Task: estimate the r²SCAN result for AlN (P6$_3$mc, No. 186) (wurtzite phase, strained uniaxially along the (11$\bar{2}$0) normal, zero transverse strain) (remark: past the first instability in r2SCAN).
Answer: elastic strain energy per atom under a tensile strain of 24% 512.8 meV atom⁻¹, elastic strain energy per atom under a tensile strain of 27% 612.8 meV atom⁻¹, elastic strain energy per atom under a tensile strain of 30% 713.4 meV atom⁻¹, elastic strain energy per atom under a tensile strain of 33% 812.9 meV atom⁻¹ and elastic strain energy per atom under a tensile strain of 36% 910.2 meV atom⁻¹

Q: What does r²SCAN give for NiAl (Pm-3m) (in compression along [100], other stresses relaxed) (remark: past the first instability in r2SCAN)?
A: The E$_{strain}$ at 24% compressive strain is 857.8 meV atom⁻¹, the E$_{strain}$ at 26% compressive strain is 1120.7 meV atom⁻¹, the E$_{strain}$ at 28% compressive strain is 1439.6 meV atom⁻¹ and the E$_{strain}$ at 30% compressive strain is 1820.8 meV atom⁻¹.

Task: estimate the r²SCAN result for SiO$_2$ (P3$_1$21, No. 152) (trigonal α-quartz lattice, 1D strain along the (0001) plane normal, transverse lattice vectors frozen).
Answer: elastic strain energy per atom under a tensile strain of 33% 626.2 meV atom⁻¹, elastic strain energy per atom under a tensile strain of 36% 754.6 meV atom⁻¹, elastic strain energy per atom under a tensile strain of 39% 892.1 meV atom⁻¹, elastic strain energy per atom under a tensile strain of 40.5% 964.3 meV atom⁻¹, elastic strain energy per atom under a tensile strain of 42% 1037.8 meV atom⁻¹ and elastic strain energy per atom under a tensile strain of 42.8% 1074.6 meV atom⁻¹

Task: estimate the r²SCAN result for WSi2 (I4/mmm) (C11b structure, in tension along [100], other stresses relaxed).
Answer: elastic strain energy per atom under a tensile strain of 1% 1.7 meV atom⁻¹, elastic strain energy per atom under a tensile strain of 2.5% 10.4 meV atom⁻¹, elastic strain energy per atom under a tensile strain of 5% 39.6 meV atom⁻¹, elastic strain energy per atom under a tensile strain of 7.5% 84.5 meV atom⁻¹, elastic strain energy per atom under a tensile strain of 10% 142.8 meV atom⁻¹ and elastic strain energy per atom under a tensile strain of 12.5% 212.2 meV atom⁻¹

Q: What does r²SCAN give for CoSi$_2$ (Fm$\bar{3}$m, No. 225) (C1 fluorite lattice, fully relaxed shear along [$\bar{1}$$\bar{1}$2] on the (111) plane) (remark: past the first instability in r2SCAN)?
A: The elastic strain energy per atom at a shear strain of 14% is 38.4 meV atom⁻¹, the elastic strain energy per atom at a shear strain of 17.5% is 57.4 meV atom⁻¹, the elastic strain energy per atom at a shear strain of 21% is 80.6 meV atom⁻¹, the elastic strain energy per atom at a shear strain of 24.5% is 110.1 meV atom⁻¹, the elastic strain energy per atom at a shear strain of 28% is 147.2 meV atom⁻¹ and the elastic strain energy per atom at a shear strain of 31.5% is 191.6 meV atom⁻¹.

Q: What does r²SCAN give for MgO (Fm-3m) (in shear on (001) along [100], other stresses relaxed)?
A: The elastic strain energy per atom at a shear strain of 21% is 191.3 meV atom⁻¹, the elastic strain energy per atom at a shear strain of 24.5% is 251.2 meV atom⁻¹, the elastic strain energy per atom at a shear strain of 26.2% is 281.0 meV atom⁻¹ and the elastic strain energy per atom at a shear strain of 28% is 309.6 meV atom⁻¹.

Task: estimate the r²SCAN result for C (Fd$\bar{3}$m, No. 227) (sheared along [100] on (001), cell otherwise free to relax) (remark: past the first instability in r2SCAN).
Answer: elastic strain energy per atom at a shear strain of 31.5% 869.3 meV atom⁻¹, elastic strain energy per atom at a shear strain of 35% 1025.6 meV atom⁻¹, elastic strain energy per atom at a shear strain of 38.5% 1180.4 meV atom⁻¹ and elastic strain energy per atom at a shear strain of 42% 1312.9 meV atom⁻¹

Task: estimate the r²SCAN result for an ordered substitutional alloy with Sb occupying 1/16 of the Si sites in Si (Fd$\bar{3}$m, No. 227) (neutral Si$_{15}$Sb supercell, space group F$\bar{4}$3m, (111)[11$\bar{2}$] shear, all other stress components relaxed).
Answer: elastic strain energy per atom at a shear strain of 42% 301.9 meV atom⁻¹, elastic strain energy per atom at a shear strain of 44.2% 326.2 meV atom⁻¹, elastic strain energy per atom at a shear strain of 45.5% 340.9 meV atom⁻¹, elastic strain energy per atom at a shear strain of 47.2% 360.7 meV atom⁻¹ and elastic strain energy per atom at a shear strain of 49% 379.2 meV atom⁻¹

Q: What does r²SCAN give for MoSi$_2$ (I4/mmm, No. 139) (C11b crystal, compressed along [110], cell otherwise free to relax)?
A: The E$_{strain}$ at 12% compressive strain is 342.9 meV atom⁻¹ and the E$_{strain}$ at 14% compressive strain is 479.2 meV atom⁻¹.

Task: estimate the r²SCAN result for RuAl (Pm$\bar{3}$m, No. 221) (tensile axis ∥ [100], all other σ$_{ij}$ = 0).
Answer: elastic strain energy per atom under a tensile strain of 15% 169.6 meV atom⁻¹, elastic strain energy per atom under a tensile strain of 16.4% 197.3 meV atom⁻¹, elastic strain energy per atom under a tensile strain of 17.5% 219.0 meV atom⁻¹, elastic strain energy per atom under a tensile strain of 18.1% 230.8 meV atom⁻¹, elastic strain energy per atom under a tensile strain of 18.8% 242.4 meV atom⁻¹ and elastic strain energy per atom under a tensile strain of 20% 264.1 meV atom⁻¹

Q: What does r²SCAN give for Ru$_2$Al$_3$ (I4/mmm, No. 139) (Os$_2$Al$_3$-type, uniaxial tension along [100], other stress components relaxed)?
A: The elastic strain energy per atom under a tensile strain of 13.8% is 163.2 meV atom⁻¹ and the elastic strain energy per atom under a tensile strain of 15% is 185.9 meV atom⁻¹.

Task: estimate the r²SCAN result for La$_2$O$_3$ (P$\bar{3}$m1, No. 164) (A-type structure, in shear on (11-20) along [0001], other stresses relaxed) (remark: the indices depend on the axes' setting, which may be turned 180° about c from the usual one).
Answer: elastic strain energy per atom at a shear strain of 38.5% 169.3 meV atom⁻¹

Q: What does GGA-PBEsol give for Co (P63/mmc) (in compression along [10-10], other stresses relaxed)?
A: The E$_{strain}$ at 0.8% compressive strain is 0.6 meV atom⁻¹, the E$_{strain}$ at 2% compressive strain is 4.1 meV atom⁻¹, the E$_{strain}$ at 4% compressive strain is 17.1 meV atom⁻¹, the E$_{strain}$ at 6% compressive strain is 39.0 meV atom⁻¹, the E$_{strain}$ at 8% compressive strain is 68.9 meV atom⁻¹ and the E$_{strain}$ at 8.4% compressive strain is 75.6 meV atom⁻¹.

Task: estimate the r²SCAN result for TiSi$_2$ (Fddd, No. 70) (C54 phase, b < a < c, (011)[0$\bar{1}$1] shear, all other stress components relaxed).
Answer: elastic strain energy per atom at a shear strain of 21% 223.4 meV atom⁻¹, elastic strain energy per atom at a shear strain of 24.5% 285.7 meV atom⁻¹, elastic strain energy per atom at a shear strain of 26.2% 316.7 meV atom⁻¹ and elastic strain energy per atom at a shear strain of 28% 346.2 meV atom⁻¹

Q: What does r²SCAN give for GaN (P6$_3$mc, No. 186) (wurtzite phase, under uniaxial compressive stress in the [2$\bar{1}$$\bar{1}$0] direction) (remark: past the first instability in r2SCAN)?
A: The E$_{strain}$ at 26.8% compressive strain is 1324.5 meV atom⁻¹ and the E$_{strain}$ at 27.4% compressive strain is 1400.6 meV atom⁻¹.

Q: What does r²SCAN give for TiN (Fm-3m) (in uniaxial strain normal to (111), lateral lattice held) (remark: past the first instability in r2SCAN)?
A: The elastic strain energy per atom under a tensile strain of 15% is 299.7 meV atom⁻¹, the elastic strain energy per atom under a tensile strain of 18% is 416.3 meV atom⁻¹, the elastic strain energy per atom under a tensile strain of 21% is 547.0 meV atom⁻¹, the elastic strain energy per atom under a tensile strain of 24% is 689.6 meV atom⁻¹, the elastic strain energy per atom under a tensile strain of 27% is 842.6 meV atom⁻¹ and the elastic strain energy per atom under a tensile strain of 30% is 1004.2 meV atom⁻¹.

Q: What does r²SCAN give for an ordered substitutional alloy with C occupying 1/8 of the Ga sites in GaAs (F$\bar{4}$3m, No. 216) (electrically neutral F$\bar{4}$3m cell of Ga$_7$CAs$_8$, tensile test along [111], fully relaxed apart from the imposed strain) (remark: run without spin, though a magnetic state lies lower at the highest stress)?
A: The elastic strain energy per atom under a tensile strain of 10.6% is 67.8 meV atom⁻¹ and the elastic strain energy per atom under a tensile strain of 11.2% is 74.2 meV atom⁻¹.

Task: estimate the r²SCAN result for Mo (Im$\bar{3}$m, No. 229) (sheared along [11$\bar{1}$] on (123), cell otherwise free to relax).
Answer: elastic strain energy per atom at a shear strain of 1.4% 1.3 meV atom⁻¹, elastic strain energy per atom at a shear strain of 3.5% 8.1 meV atom⁻¹, elastic strain energy per atom at a shear strain of 7% 32.1 meV atom⁻¹, elastic strain energy per atom at a shear strain of 10.5% 69.6 meV atom⁻¹, elastic strain energy per atom at a shear strain of 14% 117.3 meV atom⁻¹ and elastic strain energy per atom at a shear strain of 17.5% 171.4 meV atom⁻¹

Task: estimate the r²SCAN result for Ga$_2$O$_3$ (C2/m, No. 12) (β-gallia-type structure, axes b < c < a, β = 104°, in hydrostatic tension) (remark: past the first instability in r2SCAN).
Answer: strain energy at 4% mean linear strain 74.9 meV atom⁻¹, strain energy at 4.5% mean linear strain 93.1 meV atom⁻¹ and strain energy at 4.8% mean linear strain 102.6 meV atom⁻¹

Q: What does r²SCAN give for Au (Fm$\bar{3}$m, No. 225) (tensile axis ∥ [100], all other σ$_{ij}$ = 0) (remark: past the first instability in r2SCAN)?
A: The elastic strain energy per atom under a tensile strain of 10% is 22.9 meV atom⁻¹, the elastic strain energy per atom under a tensile strain of 12.5% is 37.3 meV atom⁻¹, the elastic strain energy per atom under a tensile strain of 15% is 55.2 meV atom⁻¹, the elastic strain energy per atom under a tensile strain of 17.5% is 76.4 meV atom⁻¹, the elastic strain energy per atom under a tensile strain of 20% is 100.5 meV atom⁻¹ and the elastic strain energy per atom under a tensile strain of 22.5% is 127.0 meV atom⁻¹.

Task: estimate the r²SCAN result for Ir (Fm-3m) (in biaxial tension in (111), equal strains in the plane, free along its normal) (remark: past the first instability in r2SCAN).
Answer: strain energy at 8% biaxial strain 349.0 meV atom⁻¹, strain energy at 10% biaxial strain 503.1 meV atom⁻¹, strain energy at 12% biaxial strain 667.4 meV atom⁻¹, strain energy at 13% biaxial strain 754.8 meV atom⁻¹, strain energy at 14% biaxial strain 835.6 meV atom⁻¹ and strain energy at 16% biaxial strain 1001.1 meV atom⁻¹

Task: estimate the r²SCAN result for Nb (Im-3m) (in shear on (123) along [11-1], other stresses relaxed) (remark: the structure may change to another form before the highest stress).
Answer: elastic strain energy per atom at a shear strain of 17.5% 54.6 meV atom⁻¹, elastic strain energy per atom at a shear strain of 21% 83.5 meV atom⁻¹, elastic strain energy per atom at a shear strain of 24.5% 117.9 meV atom⁻¹ and elastic strain energy per atom at a shear strain of 26.2% 136.7 meV atom⁻¹

Task: estimate the r²SCAN result for RuSi (Pm-3m) (in tension along [111], other stresses relaxed) (remark: past the first instability in r2SCAN).
Answer: elastic strain energy per atom under a tensile strain of 25% 284.3 meV atom⁻¹, elastic strain energy per atom under a tensile strain of 27.5% 320.1 meV atom⁻¹, elastic strain energy per atom under a tensile strain of 30% 355.3 meV atom⁻¹ and elastic strain energy per atom under a tensile strain of 32.5% 389.6 meV atom⁻¹

Task: estimate the r²SCAN result for LiNbO$_3$ (R3c, No. 161) (LiNbO$_3$-type, uniaxial compression along [10$\bar{1}$0], other stress components relaxed) (remark: past the peak, where the crystal may have given way; past the first instability in r2SCAN).
Answer: E$_{strain}$ at 22.5% compressive strain 425.3 meV atom⁻¹